Computed values

Calculations on the reaction GeH4(g) → GeH3* + H* (dissociative adsorption; GeH3 goes to the N atom and H to the Ga atom) at two top atoms that face each other across a trough (bare Ga and bare N) on bare GaN(10-10) (lateral cell area of 1.32 nm²) with rev-vdW-DF2//r2SCAN+rVV10 (remark: not checked against measurements) yield an adsorption energy before reaction, E(adsorbed) − E(separated) of -0.42 eV, an E(product) − E(separated reactants) of -1.16 eV and an energy of reaction from isolated reactants to product, at the best site identified of -1.65 eV.
Calculations on the ligand transfer F* + HBr → Br* + HF, which hands Br to a top Hf atom (originally bonded to 5 F and 3 O) on fluorine-terminated m-HfO₂(-111) with a F surface density of 18.3 nm⁻² (A = 1.31 nm² per surface cell) with RPBE//r2SCAN+rVV10 (remark: not checked against measurements; the starting site has a lower form; the surface is metastable, as it has a lower form) yield an E_ads of the reactant prior to reaction (more negative = stronger binding) of 0.28 eV and a ΔE_rxn (separated reactants → separated products, lowest-energy surface configuration found) of 0.65 eV.